First-principles data

Calculations on the gas-phase dissociative ionization e⁻ + ScEt2(NH2) → ScEt2 + NH2⁺ + 2 e⁻ with r2SCAN-D4//ωB97X-D3(BJ) (remark: not checked against measurements) yield a thermochemical threshold energy at 0 K of 15.42 eV.